Hf5N2 in #2 by PBEsol => N(E) within ~0.4 eV of EF 0.583 states/eV per atom
ScHfN2 in #123, Hf-site vanadium, 1 in every 8 substituted by PBEsol => N(E) within ~0.4 eV of EF 0.244 states/eV per atom, spin polarization near EF 10.29 %, net spin magnetisation per cell 1.451 μ_B, maximum atom-resolved spin moment 1.087 μ_B